First-principles data

r2SCAN+rVV10 shifted to the HSE06 gap gives Dy2PrTe6Tl3 (C2/m, No. 12) a long-wavelength refractive index of 3.01, an ε_inf of 9.09, a real part of the complex refractive index at 589 nm of 3.56, a long-wavelength Δn of 0.045, a Δn at 589 nm of 0.036 and a direct-transition absorption onset at α = 1 × 10⁴ cm⁻¹ of 2.23 eV. r2SCAN shifted to the HSE06 gap gives AuLa2S4 (P21/c, No. 14) a long-wavelength refractive index of 2.73, an ε_inf of 7.43, a real part of the complex refractive index at 589 nm of 2.95, a long-wavelength Δn of 0.035, a Δn at 589 nm of 0.036 and a direct-transition absorption onset at α = 1 × 10⁴ cm⁻¹ of 2.75 eV. r2SCAN+rVV10 shifted to the HSE06 gap predicts that C5H18Cl3N5O3RuS (P21) has a long-wavelength refractive index of 1.77, an ε_inf of 3.12, a real part of the complex refractive index at 589 nm of 1.81, a long-wavelength Δn of 0.265, a Δn at 589 nm of 0.312 and an Abbe number of 24. r2SCAN shifted to the HSE06 gap predicts that CrH6Sc2 (Fm-3m, No. 225) has a long-wavelength refractive index of 3.17, an ε_inf of 10.0, a real part of the complex refractive index at 589 nm of 3.45, a direct-transition absorption onset at α = 1 × 10⁴ cm⁻¹ of 1.49 eV, a computed absorption threshold measured from the band-gap energy of 0.05 eV and a direct-transition absorption onset at α = 10 × 10⁴ cm⁻¹ of 1.63 eV. r2SCAN shifted to the HSE06 gap predicts that Ga4MgO7 (C2/c, No. 15) has a long-wavelength refractive index of 1.74, an ε_inf of 3.02, a real part of the complex refractive index at 589 nm of 1.76, a long-wavelength Δn of 0.040, a Δn at 589 nm of 0.042 and an Abbe number of 42. r2SCAN shifted to the HSE06 gap gives IrKLi6O6 (R-3m, No. 166) a long-wavelength refractive index of 2.06, an ε_inf of 4.26, a real part of the complex refractive index at 589 nm of 2.27, a long-wavelength Δn of 0.153, a Δn at 589 nm of 1.219 and a direct-transition absorption onset at α = 1 × 10⁴ cm⁻¹ of 1.80 eV. r2SCAN shifted to the HSE06 gap gives AlHO3Sr2 (I4mm, No. 107) a long-wavelength refractive index of 1.83, an ε_inf of 3.34, a real part of the complex refractive index at 589 nm of 1.85, a long-wavelength Δn of 0.032, a Δn at 589 nm of 0.034 and an Abbe number of 43. r2SCAN+rVV10 shifted to the HSE06 gap predicts that AlCdSbSe (R3m, No. 160) has a long-wavelength refractive index of 2.80, an ε_inf of 7.85, a real part of the complex refractive index at 589 nm of 3.13, a long-wavelength Δn of 0.011, a Δn at 589 nm of 0.101 and a direct-transition absorption onset at α = 1 × 10⁴ cm⁻¹ of 1.83 eV. r2SCAN+rVV10 shifted to the HSE06 gap gives BrCsF (I4/mmm, No. 139) a long-wavelength refractive index of 1.77, an ε_inf of 3.13, a real part of the complex refractive index at 589 nm of 1.83, a long-wavelength Δn of 0.553, a Δn at 589 nm of 0.661 and a direct-transition absorption onset at α = 1 × 10⁴ cm⁻¹ of 4.22 eV. r2SCAN shifted to the HSE06 gap predicts that MgMoO6Ra2 (Fm-3m, No. 225) has a long-wavelength refractive index of 2.21, an ε_inf of 4.87, a real part of the complex refractive index at 589 nm of 2.30, an Abbe number of 17, a direct-transition absorption onset at α = 1 × 10⁴ cm⁻¹ of 3.78 eV and a computed absorption threshold measured from the band-gap energy of 0.28 eV. r2SCAN+rVV10 shifted to the HSE06 gap gives Cl6Fr2NaSb (Fm-3m, No. 225) a long-wavelength refractive index of 1.87, an ε_inf of 3.51, a real part of the complex refractive index at 589 nm of 1.93, an Abbe number of 20, a direct-transition absorption onset at α = 1 × 10⁴ cm⁻¹ of 4.08 eV and a computed absorption threshold measured from the band-gap energy of 0.19 eV. r2SCAN shifted to the HSE06 gap predicts that Ba3Ga2O8Zr (P-3m1, No. 164) has a long-wavelength refractive index of 1.91, an ε_inf of 3.65, a real part of the complex refractive index at 589 nm of 1.94, a long-wavelength Δn of 0.069, a Δn at 589 nm of 0.073 and an Abbe number of 39.